Calculated properties

r²SCAN predicts that an In atom (neighbours O at 2.15, 2.17, 2.20 and 2.23 Å; nearest metal Zn at 3.13 Å; 2.0 Å from the defect) with the most spin in its sphere at an O vacancy holding one H (charge 0; as H on metal; the missing O was bonded to 2 In and 2 Zn; nearest metals Zn at 1.9 Å, In at 2.0 Å, Zn at 2.0 Å, In at 2.5 Å and In at 3.5 Å) in amorphous In-Ga-Zn-O (In:Ga:Zn = 2:1:3) (remark: a learned potential made the glass; it may ionize in a larger cell; this form is never the stable one in HSE06) has an integrated s spin density within the atom's PAW sphere of 0.158 electrons, a p component of the local spin magnetization in the PAW sphere of 0.063 electrons and a local d spin magnetization in the PAW sphere of 0.003 electrons.
r²SCAN predicts that an In atom (neighbours O at 2.06, 2.10, 2.15 and 2.16 Å; nearest metal Zn at 2.91 Å; 1.86 Å from the defect) at an O vacancy holding one H (charge 0; as H on metal; the missing O was bonded to 1 In and 2 Zn; nearest metals Zn at 1.8 Å, In at 1.9 Å, Zn at 2.1 Å, Zn at 2.5 Å and Zn at 3.2 Å) in low-density a-InGaZnO4 (ρ = 5.24 g/cm³) (remark: a learned potential made the glass; this form is never the stable one in HSE06) has an integrated s spin density within the atom's PAW sphere of 0.031 electrons, a p component of the local spin magnetization in the PAW sphere of 0.035 electrons and a local d spin magnetization in the PAW sphere of 0.021 electrons.
r²SCAN gives an H atom (neighbours Ga at 1.75 Å (which has 4 O), Ga at 2.03 Å (3 O), Ga at 2.19 Å (3 O); nearest O at 2.33 and 2.64 Å) at an O vacancy holding one H (charge 0; as H on metal; the missing O was bonded to 3 Ga; nearest metals Ga at 1.3 Å, Ga at 1.7 Å, Ga at 2.8 Å, Ga at 3.3 Å and Ga at 3.5 Å) in amorphous gallium-zinc oxide (5:1 Ga:Zn) (remark: a learned potential made the glass; this form is never the stable one in HSE06) an integrated s spin density within the atom's PAW sphere of 0.044 electrons.
LAK on r2SCAN geometries gives an O atom (neighbours Ga at 1.80 Å (which has 3 O), Zn at 2.10 Å (4 O), In at 2.32 Å (6 O), In at 2.34 Å (6 O); 2.58 Å from the defect) at an O vacancy (charge +1; the missing O was bonded to 1 In, 1 Ga and 2 Zn; nearest metals Ga at 1.7 Å, Zn at 1.8 Å, Zn at 2.0 Å, In at 2.6 Å and Zn at 3.3 Å) in amorphous In-Ga-Zn-O (In:Ga:Zn = 5:1:6) (remark: a learned potential made the glass; this form is never the stable one in HSE06) an integrated s spin density within the atom's PAW sphere of 0.003 electrons and a p component of the local spin magnetization in the PAW sphere of 0.053 electrons.
r²SCAN predicts that an In atom (neighbours O at 2.09, 2.14, 2.16, 2.17, 2.25 and 2.30 Å; nearest metal Zn at 2.91 Å; 4.92 Å from the defect) at an O vacancy (charge +1; the missing O was bonded to 2 In and 1 Ga; nearest metals In at 2.0 Å, In at 2.1 Å, Ga at 2.8 Å, Zn at 3.7 Å and Ga at 3.8 Å) in amorphous In-Ga-Zn-O (In:Ga:Zn = 2:1:1) (remark: a learned potential made the glass; this form is never the stable one in HSE06) has an integrated s spin density within the atom's PAW sphere of 0.001 electrons, a p component of the local spin magnetization in the PAW sphere of 0.001 electrons and a local d spin magnetization in the PAW sphere of 0.000 electrons.
HSE06 on r2SCAN geometries predicts that an H atom (neighbours Ga at 1.63 Å (which has 3 O), Zn at 1.90 Å (3 O); nearest O at 2.79 and 2.88 Å; H at 2.27 Å) at an O vacancy holding two H (charge +1; as two H on metals; the missing O was bonded to 1 Ga and 2 Zn; nearest metals Ga at 1.9 Å, Zn at 2.0 Å, Zn at 2.2 Å, Zn at 3.2 Å and Ga at 3.3 Å) in amorphous In-Ga-Zn-O (In:Ga:Zn = 1:1:2) (remark: a learned potential made the glass; the structure isn't a minimum in HSE06; this form is never the stable one in HSE06) has an integrated s spin density within the atom's PAW sphere of 0.022 electrons.
HSE06 on r2SCAN geometries predicts that a Ga atom (neighbours O at 1.94, 1.96, 1.97, 2.02 and 2.24 Å; H at 1.65 Å; nearest metal Ga at 2.94 Å; 1.65 Å from the defect) at an O vacancy holding one H (charge 0; as H on metal; the missing O was bonded to 3 Ga; nearest metals Ga at 1.7 Å, Ga at 1.8 Å, Ga at 1.9 Å, Ga at 3.3 Å and Ga at 3.3 Å) in amorphous-phase Ga2O3 (remark: a learned potential made the glass; this form is never the stable one in HSE06) has an integrated s spin density within the atom's PAW sphere of 0.029 electrons, a p component of the local spin magnetization in the PAW sphere of 0.027 electrons and a local d spin magnetization in the PAW sphere of 0.007 electrons.
HSE06 on r2SCAN geometries gives an O atom (neighbours Zn at 1.99 Å (which has 4 O), Zn at 2.08 Å (5 O), In at 2.17 Å (5 O), Zn at 2.22 Å (4 O); H at 1.99 Å; 1.99 Å from the defect) with the most spin in its sphere at interstitial H (charge 0; as H on metal; nearest metals In at 1.9 Å, Ga at 2.0 Å, Zn at 2.4 Å, In at 3.5 Å and Zn at 3.6 Å) in amorphous In-Ga-Zn-O (In:Ga:Zn = 3:1:1) (remark: a learned potential made the glass; the structure isn't a minimum in HSE06; this form is never the stable one in HSE06) an integrated s spin density within the atom's PAW sphere of 0.009 electrons and a p component of the local spin magnetization in the PAW sphere of 0.340 electrons.
LAK on r2SCAN geometries predicts that an In atom (neighbours O at 2.05, 2.12, 2.14, 2.19, 2.42 and 2.52 Å; nearest metal Ga at 2.95 Å; 4.65 Å from the defect) at an O vacancy (charge +1; the missing O was bonded to 3 Ga; nearest metals Ga at 1.7 Å, Ga at 1.8 Å, Ga at 2.3 Å, Ga at 2.7 Å and Ga at 3.4 Å) in amorphous indium-gallium oxide (1:5 In:Ga) (remark: a learned potential made the glass; the structure isn't a minimum in HSE06; this form is never the stable one in HSE06) has an integrated s spin density within the atom's PAW sphere of 0.001 electrons, a p component of the local spin magnetization in the PAW sphere of 0.003 electrons and a local d spin magnetization in the PAW sphere of 0.002 electrons.
r²SCAN gives a Zn atom (neighbours O at 1.93, 1.95 and 1.98 Å; nearest metal Zn at 2.85 Å; 1.58 Å from the defect) at an O vacancy (charge +1; the missing O was bonded to 1 In and 3 Zn; nearest metals Zn at 1.6 Å, In at 2.1 Å, Zn at 2.1 Å, Zn at 2.5 Å and Zn at 3.1 Å) in amorphous indium-zinc oxide (1:3 In:Zn) (remark: a learned potential made the glass; it may ionize in a larger cell; this form is never the stable one in HSE06) an integrated s spin density within the atom's PAW sphere of 0.031 electrons, a p component of the local spin magnetization in the PAW sphere of 0.031 electrons and a local d spin magnetization in the PAW sphere of 0.009 electrons.
HSE06 on r2SCAN geometries gives an In atom (neighbours O at 2.13, 2.13, 2.14, 2.17 and 2.22 Å; nearest metal In at 3.19 Å; 2.17 Å from the defect) at an O vacancy (charge +1; the missing O was bonded to 3 In; nearest metals In at 1.9 Å, In at 2.1 Å, In at 2.2 Å, Zn at 3.5 Å and Zn at 3.6 Å) in amorphous indium-zinc oxide (2:1 In:Zn) (remark: a learned potential made the glass; the structure isn't a minimum in HSE06; it may ionize in a larger cell; this form is never the stable one in HSE06) an integrated s spin density within the atom's PAW sphere of 0.011 electrons, a p component of the local spin magnetization in the PAW sphere of 0.007 electrons and a local d spin magnetization in the PAW sphere of 0.004 electrons.
r²SCAN gives an In atom (neighbours O at 2.01, 2.11, 2.22, 2.34 and 2.37 Å; nearest metal Ga at 2.94 Å; 2.32 Å from the defect) at an O vacancy (charge +1; the missing O was bonded to 3 In and 1 Ga; nearest metals Ga at 1.9 Å, In at 2.3 Å, In at 2.6 Å, In at 2.6 Å and Ga at 3.2 Å) in amorphous In-Ga-Zn-O (In:Ga:Zn = 1:4:1) (remark: a learned potential made the glass; this form is never the stable one in HSE06) an integrated s spin density within the atom's PAW sphere of 0.024 electrons, a p component of the local spin magnetization in the PAW sphere of 0.013 electrons and a local d spin magnetization in the PAW sphere of 0.005 electrons.
HSE06 on r2SCAN geometries predicts that a Ga atom (neighbours O at 1.82, 1.83, 1.83 and 1.85 Å; nearest metal Zn at 3.03 Å; 4.66 Å from the defect) at an O vacancy holding one H (charge 0; as H on metal; the missing O was bonded to 3 Ga; nearest metals Ga at 1.7 Å, Ga at 1.7 Å, Ga at 2.0 Å, Ga at 3.3 Å and Zn at 3.4 Å) in amorphous gallium-zinc oxide (2:1 Ga:Zn) (remark: a learned potential made the glass; this form is never the stable one in HSE06) has an integrated s spin density within the atom's PAW sphere of 0.002 electrons, a p component of the local spin magnetization in the PAW sphere of 0.002 electrons and a local d spin magnetization in the PAW sphere of 0.001 electrons.
r²SCAN gives a Ga atom (neighbours O at 1.86, 1.89, 2.00, 2.03, 2.08 and 2.24 Å; nearest metal Ga at 2.77 Å; 4.28 Å from the defect) at interstitial H (charge 0; as H on metal; nearest metals Ga at 2.0 Å, Ga at 2.7 Å, Ga at 2.8 Å, Ga at 3.0 Å and Ga at 3.1 Å) in amorphous In-Ga oxide (In:Ga = 1:2) (remark: a learned potential made the glass; this form is never the stable one in HSE06) an integrated s spin density within the atom's PAW sphere of 0.001 electrons, a p component of the local spin magnetization in the PAW sphere of 0.001 electrons and a local d spin magnetization in the PAW sphere of 0.000 electrons.
r²SCAN gives an O atom (neighbours Ga at 1.82 Å (which has 3 O), Zn at 2.01 Å (5 O), Zn at 2.02 Å (5 O), In at 2.40 Å (6 O); 2.68 Å from the defect) at an O vacancy (charge +1; the missing O was bonded to 2 In, 1 Ga and 1 Zn; nearest metals Ga at 1.8 Å, Zn at 2.0 Å, In at 2.5 Å, In at 3.0 Å and Ga at 3.5 Å) in amorphous In-Ga-Zn-O (In:Ga:Zn = 5:1:3) (remark: a learned potential made the glass; this form is never the stable one in HSE06) an integrated s spin density within the atom's PAW sphere of 0.003 electrons and a p component of the local spin magnetization in the PAW sphere of 0.056 electrons.
r²SCAN predicts that an In atom (neighbours O at 2.07, 2.15, 2.16, 2.20 and 2.23 Å; nearest metal Zn at 3.23 Å; 4.2 Å from the defect) at interstitial H (charge 0; as H on metal; nearest metals Zn at 1.7 Å, In at 1.9 Å, In at 2.8 Å, Zn at 2.9 Å and Zn at 3.0 Å) in amorphous In-Ga-Zn-O (In:Ga:Zn = 3:1:2) (remark: a learned potential made the glass; the structure isn't a minimum in HSE06; this form is never the stable one in HSE06) has an integrated s spin density within the atom's PAW sphere of -0.004 electrons, a p component of the local spin magnetization in the PAW sphere of -0.003 electrons and a local d spin magnetization in the PAW sphere of 0.002 electrons.
HSE06 on r2SCAN geometries gives an O atom (neighbours Ga at 1.90 Å (which has 3 O), Zn at 1.93 Å (3 O), Zn at 2.03 Å (4 O), Zn at 2.22 Å (6 O); 2.54 Å from the defect) at an O vacancy (charge +1; the missing O was bonded to 2 Ga and 2 Zn; nearest metals Ga at 1.8 Å, Ga at 1.8 Å, Zn at 2.3 Å, Zn at 2.4 Å and Zn at 3.5 Å) in amorphous gallium-zinc oxide (1:1 Ga:Zn) (remark: a learned potential made the glass; this form is never the stable one in HSE06) an integrated s spin density within the atom's PAW sphere of 0.009 electrons and a p component of the local spin magnetization in the PAW sphere of 0.080 electrons.
HSE06 on r2SCAN geometries gives an In atom (neighbours O at 2.10, 2.10, 2.10, 2.15 and 2.27 Å; nearest metal Ga at 2.98 Å; 4.73 Å from the defect) at an O vacancy (charge +1; the missing O was bonded to 1 In and 2 Ga; nearest metals In at 2.1 Å, Ga at 2.1 Å, Ga at 2.8 Å, Ga at 3.2 Å and Ga at 3.3 Å) in amorphous In-Ga-Zn-O (In:Ga:Zn = 1:3:2) (remark: a learned potential made the glass; it may ionize in a larger cell; this form is never the stable one in HSE06) an integrated s spin density within the atom's PAW sphere of 0.009 electrons, a p component of the local spin magnetization in the PAW sphere of 0.003 electrons and a local d spin magnetization in the PAW sphere of 0.001 electrons.
HSE06 on r2SCAN geometries predicts that an O atom (neighbours Zn at 2.00 Å (which has 4 O), Zn at 2.04 Å (4 O), Zn at 2.16 Å (4 O), In at 2.19 Å (5 O); 2.37 Å from the defect) at interstitial H (charge 0; as H on metal; nearest metals Zn at 1.6 Å, Zn at 1.8 Å, In at 2.7 Å, Zn at 2.9 Å and Zn at 2.9 Å) in amorphous indium-zinc oxide (1:5 In:Zn) (remark: a learned potential made the glass; the structure isn't a minimum in HSE06; this form is never the stable one in HSE06) has an integrated s spin density within the atom's PAW sphere of 0.006 electrons and a p component of the local spin magnetization in the PAW sphere of 0.124 electrons.
r²SCAN predicts that an O atom (neighbours Ga at 1.87 Å (which has 3 O), Zn at 1.94 Å (4 O), Zn at 1.95 Å (3 O); 2.6 Å from the defect) at an O vacancy holding one H (charge 0; as H on metal; the missing O was bonded to 2 Ga and 1 Zn; nearest metals Zn at 1.9 Å, Ga at 2.0 Å, Ga at 2.0 Å, Zn at 2.5 Å and Ga at 3.3 Å) in amorphous gallium-zinc oxide (1:2 Ga:Zn) (remark: a learned potential made the glass; it may ionize in a larger cell; this form is never the stable one in HSE06) has an integrated s spin density within the atom's PAW sphere of 0.005 electrons and a p component of the local spin magnetization in the PAW sphere of 0.051 electrons.
LAK on r2SCAN geometries predicts that a Ga atom (neighbours O at 1.82, 1.83, 1.88 and 1.91 Å; nearest metal Zn at 2.75 Å; 4.31 Å from the defect) at an O vacancy holding one H (charge 0; as H on metal; the missing O was bonded to 2 Ga and 1 Zn; nearest metals Ga at 1.9 Å, Ga at 2.0 Å, Ga at 2.5 Å, Zn at 2.5 Å and Zn at 3.1 Å) in amorphous gallium-zinc oxide (1:5 Ga:Zn) (remark: a learned potential made the glass; this form is never the stable one in HSE06) has an integrated s spin density within the atom's PAW sphere of -0.002 electrons, a p component of the local spin magnetization in the PAW sphere of -0.003 electrons and a local d spin magnetization in the PAW sphere of 0.000 electrons.
LAK on r2SCAN geometries predicts that an O atom (neighbours Ga at 1.83 Å (which has 3 O), In at 2.35 Å (7 O), In at 2.38 Å (7 O), In at 2.45 Å (6 O); 2.94 Å from the defect) at an O vacancy (charge +1; the missing O was bonded to 1 In and 2 Ga; nearest metals Ga at 1.7 Å, Ga at 1.8 Å, In at 2.5 Å, In at 3.5 Å and In at 3.8 Å) in amorphous indium-gallium oxide (1:1 In:Ga) (remark: a learned potential made the glass; this form is never the stable one in HSE06) has an integrated s spin density within the atom's PAW sphere of 0.005 electrons and a p component of the local spin magnetization in the PAW sphere of 0.116 electrons.
HSE06 on r2SCAN geometries predicts that an In atom (neighbours O at 2.17, 2.19, 2.20, 2.21, 2.23 and 2.32 Å; nearest metal Zn at 3.09 Å; 6.02 Å from the defect) at an O vacancy (charge +1; the missing O was bonded to 1 In and 3 Zn; nearest metals In at 2.2 Å, Zn at 2.4 Å, Zn at 2.5 Å, Zn at 2.6 Å and Zn at 3.3 Å) in amorphous indium-zinc oxide (1:2 In:Zn) (remark: a learned potential made the glass; the structure isn't a minimum in HSE06; it may ionize in a larger cell; this form is never the stable one in HSE06) has an integrated s spin density within the atom's PAW sphere of 0.001 electrons, a p component of the local spin magnetization in the PAW sphere of 0.001 electrons and a local d spin magnetization in the PAW sphere of 0.000 electrons.
LAK on r2SCAN geometries gives a Zn atom (neighbours O at 1.91, 1.98, 2.29 and 2.30 Å; H at 1.78 Å; nearest metal Ga at 2.87 Å; 1.78 Å from the defect) at an O vacancy holding one H (charge 0; as H on metal; the missing O was bonded to 1 Ga and 2 Zn; nearest metals Ga at 1.8 Å, Zn at 1.9 Å, Zn at 2.1 Å, Zn at 3.2 Å and Zn at 3.2 Å) in amorphous In-Ga-Zn-O (In:Ga:Zn = 1:1:4) (remark: a learned potential made the glass; this form is never the stable one in HSE06) an integrated s spin density within the atom's PAW sphere of 0.003 electrons, a p component of the local spin magnetization in the PAW sphere of 0.008 electrons and a local d spin magnetization in the PAW sphere of 0.005 electrons.